Computed values

Within HSE06-D3(BJ)//r2SCAN+rVV10, the etch step (*O)SiF3 + H2(g) → *OH + SiHF3(g) (H2 breaking the last Si-O back bond; once the site has reacted with 2 HF) on OH-terminated SiO2(101) (α-cristobalite, single silanols, 4.9 OH nm⁻²) (simulation box with 1.63 nm² in-plane area) is found to have a calculated pre-reaction bandgap of the thin slab with surface states of 7.73 eV, an E_HOMO (slab, before reaction, vs. vacuum) of -9.20 eV, an energy of the lowest unoccupied state of the initial slab, referenced to vacuum of -1.47 eV, a calculated band gap of the thin slab at the transition state, including surface states of 7.71 eV, a calculated HOMO–LUMO gap of the thin slab after the step (including surface states, any gaseous product removed) of 7.81 eV and a highest occupied eigenvalue of the reacted slab, referenced to the vacuum level, with no gas-phase products present of -9.28 eV.

The reaction N-H* + BCl3 → N-BCl2* + HCl (first ligand exchange) on NH2/H-terminated Si(100)-(2×1) (one of each per dimer, all NH2 on the same side of the dimer row) (simulation box cross-sectional area: 1.18 nm2) was studied in r2SCAN+rVV10 (remark: its k-points omit Γ, so the gap may be too wide), where its calculated pre-reaction bandgap of the thin slab with surface states included equals 1.52 eV and its calculated post-reaction bandgap of the thin slab with surface states included and any volatile product desorbed equals 1.56 eV.